Measurements on ScVO4 (I41/amd) find a density of 3600 kg/m³. According to r2SCAN+U, ScVO₄ [P2/c, No. 13] has a theoretical density of 4.34 g/cm^3.
According to r2SCAN+rVV10, CsCoGaRuO₆ [C222₁, No. 20] has a theoretical density of 4.89 g/cm^3, an energy relative to competing phases of 54 meV atom⁻¹ and an atomization energy per atom of 4.81 eV atom⁻¹.
According to DFT-r2SCAN, BaMn₆Fe₂Ga₂As₂ [I4/mmm, No. 139] has a theoretical density of 6.57 g/cm^3, an energy relative to competing phases of 75 meV atom⁻¹, an atomization energy per atom of 3.65 eV atom⁻¹ and a DOS at the Fermi level of 0.42 per eV per atom.
At the DFT-r2SCAN level, LiZn2Be2AlS6 [Pna21] shows a theoretical density of 2.94 g/cm^3, an energy relative to competing phases of 23 meV atom⁻¹ and an atomization energy per atom of 3.99 eV atom⁻¹.
According to DFT-HSE06, PbIn15O24 [P1] has a theoretical density of 7.27 g/cm^3 and an energy relative to competing phases of 18 meV atom⁻¹.
According to DFT-PBEsol, Hf₄ReZn₃ [Pmmm, No. 47] has a theoretical density of 13.13 g/cm^3 and a DOS at the Fermi level of 0.56 per eV per atom.
At the DFT-r2SCAN level, Na2B5C2N3 [C2221] shows a theoretical density of 2.11 g/cm^3, an energy relative to competing phases of -3 meV atom⁻¹ and an atomization energy per atom of 6.02 eV atom⁻¹.
At the DFT-r2SCAN level, LiHgZn3InS6 [C2] shows a theoretical density of 4.58 g/cm^3, an energy relative to competing phases of 18 meV atom⁻¹ and an atomization energy per atom of 3.09 eV atom⁻¹.
In the lab, K2Cd3Te4 (orthorhombic) shows a density of 4.93 g/cm³ (193 K, calculated from X-ray cell). At the r2SCAN+rVV10 level, K₂Cd₃Te₄ [C2/c, No. 15] shows a theoretical density of 4.86 g/cm^3, an energy relative to competing phases of 15 meV atom⁻¹ and an atomization energy per atom of 2.55 eV atom⁻¹.
At the DFT-r2SCAN level, HfV₂₆C₂₇ [Fm3̄m, No. 225] shows a theoretical density of 6.22 g/cm^3, an energy relative to competing phases of 90 meV atom⁻¹, an atomization energy per atom of 6.71 eV atom⁻¹ and a DOS at the Fermi level of 0.56 per eV per atom.
At the DFT-r2SCAN level, Ba₄La₂Cu₅TiO₁₄ [P4/mmm, No. 123] shows a theoretical density of 6.41 g/cm^3, an energy relative to competing phases of 21 meV atom⁻¹, an atomization energy per atom of 5.41 eV atom⁻¹ and a DOS at the Fermi level of 0.32 per eV per atom.
At the DFT-r2SCAN level, K₉Hg₅TlTe₅ [I4̄, No. 82] shows a theoretical density of 5.16 g/cm^3, an energy relative to competing phases of 16 meV atom⁻¹ and an atomization energy per atom of 2.02 eV atom⁻¹.
According to DFT-r2SCAN, TaNi₂Ru [P4₂/mmc, No. 131] has a theoretical density of 12.89 g/cm^3, an energy relative to competing phases of -9 meV atom⁻¹, an atomization energy per atom of 6.19 eV atom⁻¹ and a DOS at the Fermi level of 0.44 per eV per atom.
According to DFT-r2SCAN, CdSb₂O₆ [P3̄1m, No. 162] has a theoretical density of 6.49 g/cm^3, an energy relative to competing phases of -47 meV atom⁻¹ and an atomization energy per atom of 4.12 eV atom⁻¹.
According to DFT-r2SCAN, Ca₂ZnGa [Fm3̄m, No. 225] has a theoretical density of 3.68 g/cm^3, an energy relative to competing phases of 33 meV atom⁻¹, an atomization energy per atom of 2.49 eV atom⁻¹ and a DOS at the Fermi level of 0.48 per eV per atom.
Measurements on PtAl2 (Fm-3m) find a density of 7.963 g/cm³ (X-ray). At the DFT-r2SCAN level, fluorite-type PtAl₂ [Fm3̄m, No. 225] shows a theoretical density of 8.06 g/cm^3, an energy relative to competing phases of -32 meV atom⁻¹, an atomization energy per atom of 5.26 eV atom⁻¹ and a DOS at the Fermi level of 0.38 per eV per atom.
At the DFT-r2SCAN level, Zn₈Ga₄TaSb₃N₁₆ [P1, No. 1] shows a theoretical density of 6.56 g/cm^3 and an atomization energy per atom of 3.88 eV atom⁻¹.
At the DFT-r2SCAN level, Ge5SeS4 [C2/m] shows a theoretical density of 4.68 g/cm^3, an energy relative to competing phases of 156 meV atom⁻¹ and an atomization energy per atom of 3.51 eV atom⁻¹.
At the DFT-r2SCAN level, Sr₂ScGaSe₅ [Cmc2₁, No. 36] shows a theoretical density of 4.84 g/cm^3, an energy relative to competing phases of 14 meV atom⁻¹ and an atomization energy per atom of 4.38 eV atom⁻¹.
At the r2SCAN+rVV10 level, Sr₄Bi₂ScAlO₁₂ [P1̄, No. 2] shows a theoretical density of 6.56 g/cm^3, an energy relative to competing phases of 11 meV atom⁻¹ and an atomization energy per atom of 5.40 eV atom⁻¹.
According to r2SCAN+rVV10, LiRh₄In₅ [C2/m, No. 12] has a theoretical density of 10.06 g/cm^3, an energy relative to competing phases of 14 meV atom⁻¹, an atomization energy per atom of 4.32 eV atom⁻¹ and a DOS at the Fermi level of 0.28 per eV per atom.
At the r2SCAN+rVV10 level, Ru3BiSb5 [P21] shows a theoretical density of 9.54 g/cm^3, an energy relative to competing phases of 14 meV atom⁻¹ and an atomization energy per atom of 4.30 eV atom⁻¹.
According to r2SCAN+rVV10, Na₂Sn₃ON₂ [Cm, No. 8] has a theoretical density of 4.77 g/cm^3, an energy relative to competing phases of 177 meV atom⁻¹ and an atomization energy per atom of 3.57 eV atom⁻¹.
According to DFT-r2SCAN, CuScS₂ [P3m1, No. 156] has a theoretical density of 3.96 g/cm^3, an energy relative to competing phases of -30 meV atom⁻¹ and an atomization energy per atom of 4.95 eV atom⁻¹.
At the DFT-PBEsol level, Fe3SnGe2 [P6/mmm] shows a theoretical density of 8.19 g/cm^3 and a DOS at the Fermi level of 0.87 per eV per atom.
According to DFT-r2SCAN, NaBaAgSiO₄ [P4̄2c, No. 112] has a theoretical density of 5.21 g/cm^3, an energy relative to competing phases of 64 meV atom⁻¹ and an atomization energy per atom of 5.09 eV atom⁻¹.
At the DFT-r2SCAN level, MgHfPt₅ [P4/mmm, No. 123] shows a theoretical density of 16.45 g/cm^3, an energy relative to competing phases of 218 meV atom⁻¹, an atomization energy per atom of 5.99 eV atom⁻¹ and a DOS at the Fermi level of 0.55 per eV per atom.
At the DFT-r2SCAN level, KTlGa₂S₄ [C2/c, No. 15] shows a theoretical density of 4.23 g/cm^3, an energy relative to competing phases of 1 meV atom⁻¹ and an atomization energy per atom of 3.55 eV atom⁻¹.
In the lab, TeO2 (P41212) shows a density of 5.99 g/cm³ (tetragonal, 298 K, X-ray density) and a cohesive energy of 3.57 eV per atom (heats of formation). According to DFT-r2SCAN, alpha-TeO₂ [P4₁2₁2, No. 92] has a theoretical density of 5.86 g/cm^3 and an atomization energy per atom of 3.71 eV atom⁻¹.
At the DFT-r2SCAN level, Sn₆As₄OS [Pm, No. 6] shows a theoretical density of 6.05 g/cm^3, an energy relative to competing phases of 135 meV atom⁻¹, an atomization energy per atom of 3.30 eV atom⁻¹ and a DOS at the Fermi level of 0.28 per eV per atom.
At the r2SCAN+rVV10 level, Hg₇SnAs₄I₆ [P2₁3, No. 198] shows a theoretical density of 7.49 g/cm^3, an energy relative to competing phases of -18 meV atom⁻¹ and an atomization energy per atom of 1.90 eV atom⁻¹.
According to r2SCAN+rVV10, Na₅InTe₃ [P2₁/c, No. 14] has a theoretical density of 3.67 g/cm^3, an energy relative to competing phases of 80 meV atom⁻¹ and an atomization energy per atom of 2.65 eV atom⁻¹.